DFT results

r²SCAN gives hexagonal P1 Pb3 Zr5 (P6₃/mcm) a calculated band gap of 0.0 eV.